First-principles data

crystal & symmetry & system & functional & remark & log₁₀ of the permeability Φ (atoms m⁻¹ s⁻¹) at 100 °C & log₁₀ of the permeability Φ (atoms m⁻¹ s⁻¹) at 400 °C & log₁₀ of the permeability Φ (atoms m⁻¹ s⁻¹) at 800 °C \\
\hline
ZrSi₂ & #63 & Fᵢ diffusion, in the fastest direction, along [100], under 1 bar each of HF and H2, as if the solution stayed dilute and no compound formed & r2SCAN + harmonic transition-state theory & not checked against measurements & -15.5 & -0.6 & 6.4 \\
IrAl & #221 & Iᵢ diffusion, under 1 bar of I2, as if the solution stayed dilute and no compound formed & r2SCAN + harmonic transition-state theory & not checked against measurements; the real crystal is probably full of vacancies, unlike this ideal one; the small cell strains the interstitial, raising its energy; the small cell strains the saddle, raising its energy & -194.1 & -99.8 & -56.1 \\
Ti & P63/mmc & Ar migration by the interstitial mechanism, in the fastest direction, within the (001) plane, under 1 bar of Ar, as if the solution stayed dilute and no compound formed & r2SCAN+rVV10 + harmonic transition-state theory on rescaled r2SCAN geometries and vibrations & not checked against measurements & -77.7 & -35.9 & -16.4 \\
Ni₂Si & #62 & Brᵢ diffusion, at rest Br takes a site of Si and pushes that atom out, in the fastest direction, along [001], under 1 bar of Br2, as if the solution stayed dilute and no compound formed & PBEsol + harmonic transition-state theory on rescaled r2SCAN geometries and vibrations & not checked against measurements; the whole cell distorts with the interstitial, so it may depend much on the cell's size; the small cell strains the interstitial, raising its energy; the small cell strains the saddle, raising its energy; the whole cell distorts at a saddle, so it may depend much on the cell's size; one saddle of the network is mostly a move of host atoms, with an assumed prefactor; an unconverged hop may be higher; a lower path may have been missed & -90.8 & -42.7 & -20.3 \\